{"compound": "PdNbO4", "space_group": "C2/c", "method": "DFT (r2SCAN)", "magnetization M [μB/atom]": 0.00}
{"compound": "Ba2SrGe2", "space_group": "Pm", "method": "DFT (r2SCAN)", "magnetization M [μB/atom]": 0.00}
{"compound": "HfHO", "space_group": "P4/nmm, no. 129", "method": "r²SCAN+rVV10", "magnetization M [μB/atom]": 0.00}
{"compound": "Zn2TeSe", "space_group": "R3m", "method": "r²SCAN+rVV10", "magnetization M [μB/atom]": 0.00}
{"compound": "intermetallic Hf5Co8Rh2In5", "space_group": "I4/m, no. 87", "method": "DFT (r2SCAN)", "magnetization M [μB/atom]": 0.00}
{"compound": "barium copper niobium oxide BaCu3NbO5", "space_group": "P2221, no. 17", "method": "hybrid DFT (HSE06)", "magnetization M [μB/atom]": 0.00}
{"compound": "copper nickel sulfide Cu2Ni3S4", "space_group": "P-1, no. 2", "method": "r²SCAN+rVV10", "magnetization M [μB/atom]": 0.00}
{"compound": "Nb3Fe10Ga7", "space_group": "Immm", "method": "DFT (r2SCAN)", "magnetization M [μB/atom]": 0.00}
{"compound": "V3BC2", "space_group": "C2/m, no. 12", "method": "DFT (r2SCAN)", "magnetization M [μB/atom]": 0.00}
{"compound": "magnesium tungsten hydride Mg3W2H18", "space_group": "R-3c, no. 167", "method": "r²SCANh", "magnetization M [μB/atom]": 0.00}
{"compound": "Au2SbO3", "space_group": "P-1", "method": "r²SCAN+rVV10", "magnetization M [μB/atom]": 0.00}
{"compound": "Al3Be6Sr2BaAs9", "space_group": "P63, no. 173", "method": "DFT (r2SCAN)", "magnetization M [μB/atom]": 0.00}
{"compound": "thallium tin tantalum oxide Tl2Sn2TaO5", "space_group": "Cmmm, no. 65", "method": "DFT (r2SCAN)", "magnetization M [μB/atom]": 0.00}
{"compound": "cobalt hafnium oxide Co2HfO6", "space_group": "P-31m, no. 162", "method": "DFT (r2SCAN)", "magnetization M [μB/atom]": 0.22}
{"compound": "BiAsS3", "space_group": "P21, no. 4", "method": "r²SCAN+rVV10", "magnetization M [μB/atom]": 0.00}
{"compound": "magnesium hafnium vanadium nitride Mg2Hf2VN5", "space_group": "C2/m, no. 12", "method": "DFT (r2SCAN)", "magnetization M [μB/atom]": 0.00}
{"compound": "radium rhodium copper hydride RaRhCuH6", "space_group": "Cmcm, no. 63", "method": "DFT (r2SCAN)", "magnetization M [μB/atom]": 0.00}
{"compound": "NiS", "space_group": "P4/nmm", "method": "r²SCAN+rVV10", "magnetization M [μB/atom]": 0.00}
{"compound": "intermetallic La2FeNi9", "space_group": "Immm, no. 71", "method": "DFT (r2SCAN)", "magnetization M [μB/atom]": 0.49}
{"compound": "TaAgSb2Te6", "space_group": "Cm, no. 8", "method": "r²SCAN+rVV10", "magnetization M [μB/atom]": 0.00}
{"compound": "CrCs10As14O4I2", "space_group": "P1, no. 1", "method": "r²SCAN+rVV10", "magnetization M [μB/atom]": 0.00}
{"compound": "calcite-type aluminium orthoborate", "method": "hybrid DFT (HSE06)", "magnetization M [μB/atom]": 0.00}
{"compound": "Ca5Si6O17·6H2O", "space_group": "Cm", "method": "r²SCAN+rVV10", "magnetization M [μB/atom]": 0.00}
{"compound": "Bi2Ge2Se5", "space_group": "P-3m1, no. 164", "method": "r²SCAN+rVV10", "magnetization M [μB/atom]": 0.00}
{"compound": "Ta3C", "space_group": "P-1", "method": "DFT (r2SCAN)", "magnetization M [μB/atom]": 0.00}
{"compound": "strontium hafnium oxide Sr3HfO5", "space_group": "Pmc21, no. 26", "method": "DFT (r2SCAN)", "magnetization M [μB/atom]": 0.00}
{"compound": "niobium vanadium oxide NbV2O7", "space_group": "Pa-3, no. 205", "method": "DFT (r2SCAN)", "remark": "the magnetic order is undecided", "magnetization M [μB/atom]": 0.08}
{"compound": "La2NiSnO6", "space_group": "P21/c", "method": "hybrid DFT (HSE06)", "magnetization M [μB/atom]": 0.00}
{"compound": "Sc2GeSe5", "space_group": "Imm2", "method": "r²SCAN+rVV10", "magnetization M [μB/atom]": 0.00}
{"compound": "scandium nickel indium silicide Sc4Ni2In3Si", "space_group": "Amm2, no. 38", "method": "DFT (r2SCAN)", "magnetization M [μB/atom]": 0.00}
{"compound": "intermetallic Co3Pt", "space_group": "Pmm2, no. 25", "method": "DFT (r2SCAN)", "magnetization M [μB/atom]": 1.51}
{"compound": "intermetallic Fe5Co2Al7", "space_group": "Cmmm, no. 65", "method": "DFT (r2SCAN)", "magnetization M [μB/atom]": 0.00}